Simulation summary

formula; space group; case; theory; remark; result
perovskite-phase BaTiO3 with Sr occupying 6 of the Ba sites and Zr occupying 6 of the Ti sites in 8 formula units; -; one SQS supercell, zero stress, Cc symmetry, apc ≤ bpc ≤ cpc; PBEsol; not checked against measurements; "a-axis length 4.061 Å; unit cell parameter b 4.061 Å; cell length c 4.083 Å; formula-unit volume 67.33 Å³"
(111) surface of germanium with every outermost atom terminated by a single hydrogen atom; -; etch step (*Ge)GeCl3 + HF(g) + H2O(g) → *GeH + GeCl3F(g) + H2O(g) (HF breaking the last Ge-Ge back bond, with H2O as the proton's relay), in-plane cell area of 1.25 nm²; RPBE//r2SCAN+rVV10; r2SCAN+rVV10 missed its lab check on barriers; "energy barrier from the adsorbed reactants to the transition state 2.55 eV; ΔE‡ measured from the separated reactants 2.27 eV; activation energy of the reverse reaction starting from the adsorbed products 2.04 eV"
ferroelectric o-phase (Pca21) Hf0.5Zr0.5O2 (001) layer between two grounded Mo (110) contacts; -; abrupt single-domain model, ordered alloy of 8 cation layers, bcc Mo coherently strained to the film, cubic fluorite as the polarization reference, full Al substitution of the terminal cations and 1/2 O vacancies per terminal cation at the top interface, polarized upward; LDA on r2SCAN+rVV10 geometries; not checked against measurements; E⊥ in the film (normal to the film plane, negative if opposing P) -2.6 MV/cm
reaction [Ag(SO4)(H2O)3]⁻(aq) + SO4²⁻(aq) ⇌ [Ag(SO4)2(H2O)]³⁻(aq) + 2 H2O; -; ligand, in any protonation state: sulfate; r2SCAN-D4/SMD//B3LYP-D4 with 12 explicit outer waters; "the same calculation in ωB97M-V/SMD missed its lab check; the method's mean absolute error on like measurements is 2.9 log units"; binding constant expressed as log10 K at 25 °C -1.9
GaAs; -; oxygen–magnesium defect pair (OAs–MgGa), charge 0, atom: As with 3 Ga at 2.42 to 2.43 Å and 1 Mg at 2.60 Å, 2.6 Å from the defect; PBEsol ΔSCF on r2SCAN geometries; "such values missed their lab check; one k-point can split like atoms by about 0.3 eV"; ΔBE(As 3d) vs. defect-free bulk -0.45 eV
monoclinic HfO2; -; substitutional boron on the hafnium site (BHf), q = +3, B relaxed into a vacancy–B_i-like complex, phonon–electron scattering omitted, n_def = 1 × 10^20 cm^-3, directional avg.; HSE06 (partly with r2SCAN force constants) + T-matrix and Boltzmann transport; "the same calculation in r2SCAN missed its lab check on dopants that give free carriers; the defect's scattering is probably a little low; the host's anharmonic force constants fit less well than usual"; "phononic thermal conductivity kph at 200 K 12.3 W m⁻¹ K⁻¹; phononic thermal conductivity kph at 400 K 7.24 W m⁻¹ K⁻¹; phononic thermal conductivity kph at 600 K 5.31 W m⁻¹ K⁻¹"
bare Si(111), with adatoms and rest atoms (2×2); -; recoil ejection of Si from the surface, kick along the outward normal to the Si atom, which has 4 Si-Si bonds to the surface and is outermost, 1.54 nm² cell at 0 K; r2SCAN; this method missed its lab check on differences between elements' cohesive energies; unrelaxed removal energy of neutral Si (all atoms fixed) 6.00 eV
gas-phase dissociation Si(NH2)(NMe2)3⁺ → Si(NH2)(NMe2)2 + NMe2⁺ (rearranged); -; -; ωB97M-V//ωB97X-D3(BJ); not checked against measurements; E_diss at 0 K 2.83 eV
ZrSSe-on-ZrSe2 bilayer, with the ZrSSe layer ordered S-Zr-Se upward, going from AbC AbC to AbC BcA stacking by sliding; -; stacking sequence read from the bottom up, capital letters denote anions, lattice-matched by strain; optB86b-vdW; not checked against measurements; "a-axis lattice constant 3.735 Å; shift in the vacuum electrostatic potential step, Δ(V_above − V_below) -68.8 mV; magnitude of ΔP_2D/2 on switching (out-of-plane dipole per unit area) 0.305 pC/m"
SiHI2–H bond-breaking step SiH2I2* → SiHI2* + H* on Si-terminated CoSi2(111) with 6.3 CH2CHCH2 nm⁻² preadsorbed; -; A = 1.12 nm²; harmonic transition-state theory on RPBE//rev-vdW-DF2; "the surface itself rearranges; the layer rearranges into a higher form than its reference, and a lower one may exist; the search may have missed a lower arrangement of the layer; the barrier may be too low, as DFT didn't follow the whole path; may be too fast, as any rise to the separated fragments isn't counted"; log10 of the reactive sticking coefficient at 300 °C, neglecting site blocking by the layer -29.8
AlN:Ca,Zr (16.7 and 16.7 cat%, respectively), layered hexagonal structure with the layers fixed flat; -; +3% biaxial strain relative to the wurtzite phase's (0001) plane, one Al32Ca8Zr8N48 SQS cell; PBEsol; not checked against measurements; "cell length a 3.409 Å; c-axis length 4.493 Å"
ordered Ga0.25Al0.75P; P-43m; substitutional platinum on the gallium site (PtGa), atomically ordered alloy; DD-RSH-CAM; -; spectral width of the emission at T = 300 K (h⁺ capture, initial q = -1) 0.30 eV
hydroxylated (-111) face of monoclinic-phase ZrO2 with bridge-bonded OH at an areal density of 4.5 nm⁻²; -; "band of the Zr-O stretch of O bonded to Hf and Zr (mixed with the antisymmetric Zr-O stretch of O bonded to Hf and three Zr; one mode per cell) at the reacting site before the step O-HfCl3* + H2O → O-HfCl2(OH)* + HCl (earlier: HfCl4 binds at O-H and loses Cl as HCl), simulation cell of 1.3 nm²"; PBEsol; "not checked against measurements; less sure, as it couples to atoms that were held"; infrared intensity I⊥ (per cell, field perpendicular to the surface plane) 23 km/mol
single Cl atom inserted into amorphous W36Si14N50; -; in one cell, at the most stable site, with nearby atoms Si 2.12, W 2.53, W 3.14 Å away; r2SCAN; "a most stable site has a host atom moved to another place, and a lower one may have been missed; a learned potential made the glass"; "vibrational frequency ν_min of Cl (lowest of 3 modes, fixed host) 194 cm^-1; frozen-host Cl vibrational frequency ν2 (second of three in ascending order) 263 cm^-1; highest of the three local vibrational mode (LVM) frequencies of Cl in the frozen host 351 cm^-1"
amorphous In-Ga-Zn oxide (In:Ga:Zn = 1:4:1); -; "O atom (bonded to 1 In and 2 Ga; 3.34 Å from the defect) at interstitial H (charge -1; as H on metal; nearest metals Ga at 1.5 Å, Ga at 2.6 Å, Ga at 2.6 Å, In at 2.9 Å and Zn at 3.2 Å)"; HSE06 on r2SCAN geometries; "such values missed their lab check; a learned potential made the glass; usually not the lowest form at this charge; includes a lasting rearrangement of the glass"; C_Q(¹⁷O) 3.60 MHz
MnCl2(10-14); -; reaction Mn(N2H4)* + N2H4(g) → Mn(N2H4)2* at a top Mn atom (originally bonded to 5 Cl), 1.58 nm² cell; RPBE//r2SCAN+rVV10; not checked against measurements; ΔE_rxn for the ligand-uptake step -0.74 eV